According to PBEsol on HSE06 geometries, a C self-interstitial adjacent to a C antisite on the Si site in 4H-silicon carbide (4H polytype, charge +1, spin 1/2, on the quasi-cubic site of Si, about Cs symmetry, nucleus: C with 1 C at 1.47 Å and 3 Si at 1.90 to 2.02 Å, 2.34 Å from the atom with the most spin) has an isotropic ¹³C hyperfine coupling constant of 51.1 MHz, a ¹³C anisotropic hyperfine parameter b (A∥ = a + 2b) of 3.89 MHz and a site spin magnetisation (Voronoi-cell integration) of 0.043 electrons.

According to HSE06 ΔSCF on r²SCAN+rVV10 geometries, an I atom (bonded to Hf of the surface; accepting 2 H bonds from O) of reacted SiI4 (split into I3Si (on Hf and O) and I (on Hf)) on hydroxylated monoclinic HfO₂ (1̄11) facet with 2.3 terminal OH and 2.3 μ-OH groups per nm² (at a coverage of 0.76/nm²) (remark: its lab check passed, but had no case like this; other products may be lower) has a binding energy Eb of the iodine 3d5/2 level with respect to the vacuum level of the surface without adsorbates (calibrated to one measured line) of 623.62 eV.

At the optB88-vdW//rev-vdW-DF2 level, the HCHO* → CH₂* + O* step on the (0001) facet of Ru precovered with 1.3 DMBD per nm² (1.59 nm² cell, dmbd: 2,3-dimethylbutadiene) (remark: the same calculation in rev-vdW-DF2 missed its lab check on clean surfaces' barriers; the clean surface's cell may differ in width) shows a transition-state destabilisation relative to the clean surface, both energies referenced to the gas (positive = less stable) of -0.05 eV.

According to GGA-PBEsol, a single Re adatom on the Pt(111) surface (adsorption only, no surface reaction) (remark: the same calculation in r2SCAN+rVV10 missed its lab check) has a −E_ads, relative to the free atom (positive for stable adsorption) of 5.79 eV.

According to CCSD(T)//ωB97X-D3(BJ), the gas-phase dissociative electron attachment e⁻ + Ti(NMe2)2 → Ti(NMe2) + NMe2⁻ (remark: not checked against measurements; a ground state's spin is unsure) has a thermochemical threshold at 0 K of 3.29 eV.

At the r²SCAN-D4/SMD//B3LYP-D4 level, aqueous etching of the B–O linkage of the cluster B(OH)F-OSi(OH)₃, modelling borosilicate glass, by OH⁻ and N(CH₃)₄⁺ (with 3 extra waters treated explicitly, 1 mol L⁻¹ preassembled etchant, via an associative path other than the lowest path identified) (remark: this method missed its lab check) shows a Gibbs energy of activation at 25 °C taken as the largest increase from the reactants or any preceding minimum of 67.5 kJ mol⁻¹.

According to ωB97X-D3(BJ), the homogeneous gas-phase protolytic reaction between RhCl(CO)₂ and CH₃CH₂OH producing Rh(CH₃CH₂O)(CO)₂ and HCl has a length of the newly formed H–Cl bond in the second product of 1.28 Å and a Mayer bond order of the new H-Cl bond in the second product of 0.99.

At the r²SCAN level, V_Al near the interface of coherently strained Al₀.₂₅Ga₀.₇₅N on GaN(0001) (6.1 Å into the Al₀.₂₅Ga₀.₇₅N from interface 2, the N-face (0001̄) of GaN against Al₀.₂₅Ga₀.₇₅N, site bonded to 4 N) (remark: one site in one model; the same calculation in HSE06 missed its lab check) shows an Et − Ev (0/-1), GaN of 0.90 eV, an Et − Ev (-1/-2), GaN of 1.30 eV and an Et − Ev (-2/-3), GaN of 1.61 eV.

At the rev-vdW-DF2 level, CH₂ on (CH₃)₃CN/Mo(110) at a precoverage of 2.9 (CH₃)₃CN/nm² (slab area 1.75 × 10⁻¹⁴ cm² per cell) shows a closest C(ads)–Mo(surf) contact of 2.19 Å, a closest H(ads)–Mo(surf) contact of 2.02 Å and a longest C-H bond length in the adsorbate of 1.15 Å.

According to optB88-vdW//rev-vdW-DF2, Hf(NH2)Cp2Cl adsorbed on Hf/N-terminated HfN(100) (remark: the same calculation in rev-vdW-DF2 missed its lab check) has a formation energy relative to Hf(s), CH₄(g), HCl(g), NH₃(g) and H₂(g) of 4.28 eV.

At the RPBE//rev-vdW-DF2 level, the reaction Rh(EtCp)(cod)* → Rh(cod)* + (EtCp)* on Rh(211) precovered with 7.3 CO per nm² (1.78 nm² cell, cod: 1,5-cyclooctadiene) (remark: the reactant is unbound in this method, so this means little) shows an activation barrier relative to the adsorbed reactant of 0.76 eV.

At the r²SCAN-D4/SMD//B3LYP-D4 level, water attack on the Si-O bond of the PSG model cluster Si(OH)₃-OPO(OH)₂, aided by H₃PO₄, in aqueous solution, cleaving that bond (explicit solvation by 3 further H2O, 1 mol dm⁻³ etchant, by an associative mechanism) (remark: this method missed its lab check; the change with temperature is unreliable) shows a log10 of the pseudo-first-order Eyring rate constant per bond in s⁻¹ at 80 °C and 1 mol/L etchant of 4.7.